{"formula": "SnO2 (tetragonal, P42/mnm) with 2.08% S occupancy of the O site (1.1×10²¹ cm⁻³)", "case": "periodic array of neutral dopants, at the undoped r2SCAN lattice, site symmetry m, no spin-orbit coupling", "xc": "TASK on r2SCAN geometries", "remark": "not checked against measurements; another form is close in energy, and other methods may prefer it", "calculated bandgap from the top of the filled bands to the bottom of the empty bands in the doped cell, on the sampled k-mesh [eV]": 2.363}